{"formula": "ZrCu2Zn", "sg": "F-43m", "xc": "r2SCAN meta-GGA", "lightness in the CIE L*a*b* color space": 70, "a*": 9, "CIELAB yellow-blue coordinate b*": -4, "C*ab": 10}
{"formula": "Sn2Rh4Sr", "sg": "P4_2/mnm", "xc": "r2SCAN meta-GGA", "lightness in the CIE L*a*b* color space": 81, "a*": 0.00, "CIELAB yellow-blue coordinate b*": -1, "C*ab": 1}
{"formula": "SrRuAs2", "sg": "P4/nmm", "xc": "r2SCAN meta-GGA", "lightness in the CIE L*a*b* color space": 77, "a*": -6, "CIELAB yellow-blue coordinate b*": 14, "C*ab": 15}
{"formula": "Sc2TaRh5B2", "sg": "P4/mbm", "xc": "r2SCAN meta-GGA", "lightness in the CIE L*a*b* color space": 74, "a*": 0.00, "CIELAB yellow-blue coordinate b*": -1, "C*ab": 1}
{"formula": "Pt2Pd2Mg3", "sg": "C2/m", "xc": "r2SCAN meta-GGA", "lightness in the CIE L*a*b* color space": 80, "a*": 1, "CIELAB yellow-blue coordinate b*": 5, "C*ab": 5}
{"formula": "Zn3RuNb2", "sg": "P6_3/mmc", "xc": "r2SCAN meta-GGA", "lightness in the CIE L*a*b* color space": 81, "a*": 1, "CIELAB yellow-blue coordinate b*": -1, "C*ab": 1}
{"formula": "Al4ZnCu5", "sg": "P4/mmm", "xc": "r2SCAN meta-GGA", "lightness in the CIE L*a*b* color space": 89, "a*": -1, "CIELAB yellow-blue coordinate b*": 0.00, "C*ab": 1}
{"formula": "Cu10HfSr", "sg": "Pmmm", "xc": "r2SCAN meta-GGA", "lightness in the CIE L*a*b* color space": 81, "a*": 2, "CIELAB yellow-blue coordinate b*": 6, "C*ab": 6}
{"formula": "AgPtHf4", "sg": "P4/mmm", "xc": "r2SCAN meta-GGA", "lightness in the CIE L*a*b* color space": 79, "a*": -6, "CIELAB yellow-blue coordinate b*": 5, "C*ab": 8}
{"formula": "Mo6SrSe8", "sg": "R-3", "xc": "r2SCAN meta-GGA", "lightness in the CIE L*a*b* color space": 69, "a*": -5, "CIELAB yellow-blue coordinate b*": 0.00, "C*ab": 5}
{"formula": "GaZn3Ca2Ge4", "sg": "P-4m2", "xc": "r2SCAN meta-GGA", "lightness in the CIE L*a*b* color space": 79, "a*": 0.00, "CIELAB yellow-blue coordinate b*": 0.00, "C*ab": 1}
{"formula": "GaPt2Ba", "sg": "P6_3/mmc", "xc": "r2SCAN meta-GGA", "lightness in the CIE L*a*b* color space": 76, "a*": -3, "CIELAB yellow-blue coordinate b*": 11, "C*ab": 11}
{"formula": "Hf3N2", "sg": "R-3c", "xc": "r2SCAN meta-GGA", "lightness in the CIE L*a*b* color space": 70, "a*": 2, "CIELAB yellow-blue coordinate b*": 8, "C*ab": 8}
{"formula": "ScHfZr2P4", "sg": "P2/m", "xc": "r2SCAN meta-GGA", "lightness in the CIE L*a*b* color space": 66, "a*": 1, "CIELAB yellow-blue coordinate b*": -3, "C*ab": 3}
{"formula": "ordered La3PSe0.5S1.5", "sg": "C2/m", "xc": "r²SCAN+rVV10", "lightness in the CIE L*a*b* color space": 43, "a*": -8, "CIELAB yellow-blue coordinate b*": -22, "C*ab": 23}
{"formula": "FeNi2Zn", "sg": "Cmmm", "xc": "r2SCAN meta-GGA", "lightness in the CIE L*a*b* color space": 80, "a*": -2, "CIELAB yellow-blue coordinate b*": -4, "C*ab": 4}
{"formula": "Hg5Te4S", "sg": "R3m", "xc": "r²SCAN+rVV10", "lightness in the CIE L*a*b* color space": 68, "a*": -1, "CIELAB yellow-blue coordinate b*": 6, "C*ab": 6}
{"formula": "ordered SrGe0.25Si0.75", "sg": "Pmm2", "xc": "r2SCAN meta-GGA", "lightness in the CIE L*a*b* color space": 69, "a*": -6, "CIELAB yellow-blue coordinate b*": 0.00, "C*ab": 6}
{"formula": "TaHfSr2O6", "sg": "Fm-3m", "xc": "r2SCAN meta-GGA", "lightness in the CIE L*a*b* color space": 20, "a*": 33, "CIELAB yellow-blue coordinate b*": -10, "C*ab": 34}
{"formula": "VWIr6", "sg": "P-6m2", "xc": "r2SCAN meta-GGA", "lightness in the CIE L*a*b* color space": 82, "a*": 1, "CIELAB yellow-blue coordinate b*": -3, "C*ab": 3}
{"formula": "IrNi2Sr", "sg": "R-3m", "xc": "r2SCAN meta-GGA", "lightness in the CIE L*a*b* color space": 80, "a*": -1, "CIELAB yellow-blue coordinate b*": 2, "C*ab": 3}
{"formula": "Ru2ThSi2", "sg": "I4/mmm", "xc": "r2SCAN meta-GGA", "lightness in the CIE L*a*b* color space": 72, "a*": 0.00, "CIELAB yellow-blue coordinate b*": 4, "C*ab": 4}
{"formula": "CuY8Se7", "sg": "Fm-3m", "xc": "r2SCAN meta-GGA", "lightness in the CIE L*a*b* color space": 62, "a*": 15, "CIELAB yellow-blue coordinate b*": 17, "C*ab": 22}
{"formula": "ZrMnNi4", "sg": "F-43m", "xc": "r2SCAN meta-GGA", "lightness in the CIE L*a*b* color space": 83, "a*": -1, "CIELAB yellow-blue coordinate b*": 11, "C*ab": 11}